Calculated properties

rocksalt caesium iodide by revPBE => directionally averaged hole effective mass (harmonic mean) 1.422 mₑ